According to ωB97X-D3(BJ), the gas-phase formation of Ti(CH3CH2O)Br3 and HBr from TiBr4 and CH3CH2OH by protonolysis has a Ti–O internuclear separation for the new bond in the first-listed product of 1.71 Å, a MBO(Ti–O) for the new bond in the first product of 1.20, a Hirshfeld charge q(Ti) in the first product of 0.40 e, a length of the new hydrogen–bromine bond in the second reaction product of 1.42 Å and a Mayer bond order of the new H-Br bond in the second product of 0.99.
At the B3LYP-D4/C-PCM level, the transition state in the aqueous cleavage of the Ti-O bond of Ti(OH)3-OTi(OH)3 (a cluster model of TiO2) by water (6 further explicit waters, in pure water, hydrolysis; at this point: Ti-O breaks) shows a r(Ti–O_leaving) of 2.991 Å and an imaginary frequency magnitude of 37 cm⁻¹.
At the r²SCAN level, the Ti-O pair (Ti on Co's site and interstitial O) in Co (Fm-3m, no. 225) (periodic simulation cell of 108 sites) shows a d(Ti–O) in the lowest-energy structure found of 1.89 Å.